exchange reaction GaF$_{3}$(g) + AlH$_{3}$(g) → GaHF$_{2}$(g) + AlH$_{2}$F(g); transition-state theory with Eckart tunneling on ωB97M-V//ωB97X-D3(BJ) (remark: not checked against measurements; in ωB97M-V at 300 °C it's limited by collisions, so only an upper bound; overstated, as the saddle lies below the reactants; the pair may be trapped as a complex); log10 of the rate constant in cm³ molecule⁻¹ s⁻¹ (100 °C, high-pressure limit) -9.3; log10 of the rate constant in cm³ molecule⁻¹ s⁻¹ (200 °C, high-pressure limit) -9.3; log10 of the rate constant in cm³ molecule⁻¹ s⁻¹ (300 °C, high-pressure limit) -9.3; log10 of the rate constant in cm³ molecule⁻¹ s⁻¹ (400 °C, high-pressure limit) -9.2
dissociation of adsorbed SiF$_{2}$CH$_{3}$ into adsorbed SiFCH$_{3}$ and an adsorbed F atom on Ni-terminated δ-Ni$_{2}$Si(100) (axes b < a < c); optB88-vdW//rev-vdW-DF2 (remark: not checked against measurements); reaction energy (each species adsorbed separately) 0.65 eV